| Crystal | Symmetry | Case | Theory | Remark | Result |
|---|---|---|---|---|---|
| monoclinic LaY₃O₆ | Cm, #8 | +0.8% axial strain in the [001] direction | DFT-LDA | doubtful | harmonic mean of the directional hole effective masses 1.007 m_0 |
| InGaN2 | P-4m2 | -2% biaxial strain in the (001) plane | DFT (PBEsol) | - | total energy per atom referenced to zero strain 7.076 meV per atom; ⟨σ_∥⟩ (tension positive) -4.153 GPa |